Calculated properties

compound	space group	system	theory	remark	calculated VBM–CBM gap [eV]	experiment
B$_{7}$AlN$_{8}$	P3m1	-	HSE06	-	4.5	-
δ-tungsten mononitride	-	biaxial ε$_{∥}$ = +2%, (10$\bar{1}$0) plane	HSE06	-	0.0	-
InAl$_{5}$Sb$_{6}$	P3m1	-	LAK	-	1.1	-
MgCdZn$_{2}$Te$_{3}$Se	Cm	-	HSE06	-	2.1	-
PoTe$_{3}$Cl$_{4}$	Cm	-	HSE06+D3(BJ)	-	1.3	-
CsPbBiF$_{6}$	P312	-	HSE06	-	4.7	-
Al3Ni2	Immm	+1% biaxial strain in the (100) plane	HSE06	doubtful: it relaxed to a cell whose proportions differ from the given one's by over 8%	0.0	-
InP	P42/mnm	-	GW (G0W0@r2SCAN)	-	1.5	InP (cubic (-43m), F-43m): band gap 1.35 eV